First-principles data

Within GW (G₀W₀@r2SCAN), trigonal ordered Si0.5Ge0.5 (P3m1) is found to have a calculated minimum vertical band gap of 1.475 eV.